DFT results

Q: What does r²SCAN give for Bi$_2$Li$_4$Sr (11$\bar{2}$0) (R$\bar{3}$m, No. 166) (slab thickness = 7.2 Å)?
A: The VBM depth below vacuum is 4.05 eV.

Task: estimate the EV93 result for BaITe (010) (Immm, No. 71) (slab thickness = 13.0 Å).
Answer: VBM depth below vacuum 4.54 eV

Q: What does HSE12s give for F$_7$SrTa (010) (P2$_1$/m, No. 11) (slab thickness = 3.6 Å)?
A: The VBM depth below vacuum is 10.90 eV.

Task: estimate the r²SCAN result for AlBiO$_3$ (100) (Pnma, No. 62) (slab thickness = 10.8 Å).
Answer: VBM depth below vacuum 5.79 eV